Calculations on a Ga atom (neighbours O at 1.86, 1.90, 1.95 and 1.99 Å; H at 1.72 Å; nearest metal Ga at 3.00 Å; 1.72 Å from the defect) at an O vacancy holding two H (charge +2; as one H on metal and a hydroxyl; the missing O was bonded to 2 In and 2 Ga; nearest metals Ga at 1.8 Å, In at 2.0 Å, Ga at 2.4 Å, In at 2.6 Å and In at 3.7 Å) in amorphous InGaZnO4 cooled from the melt at 270 K/ps with r²SCAN (remark: not checked against measurements; a learned potential made the glass; without the cell's charged background, about 0.2 eV higher per unit of positive charge; with the core hole its sign may differ) yield an initial-state Ga 1s binding energy relative to the average for gallium in the defect-free film of 0.59 eV and a Ga 1s binding energy shift in the initial-state approximation, relative to the same atom without the defect of 0.52 eV.
With r2SCAN + Landauer transport, we obtain for C at the Σ5 (310)[001] symmetric tilt grain boundary in fcc Ir (interstitial solute, areal density 4.28 nm⁻²) (remark: this method missed its lab check on pure metals' clean boundaries; the functionals differ widely on the added resistance; may not be converged) a ΔRA relative to the clean boundary of 0.061 fΩ m², an areal resistance of 0.850 fΩ m², a mean reflection coefficient for electrons of 63.5 % and an area-normalised Landauer conductance, G/A of 0.7466 ×10¹⁵ S/m².